Simulation summary

[r2SCAN+U] trirutile-type Ta2NiO6: magnetic moment = 0.0 μB/atom
[r2SCAN, from the Fermi surface] rhombohedral Sn4Au5Sb [No. 166]: mean plasma frequency = 8.15 eV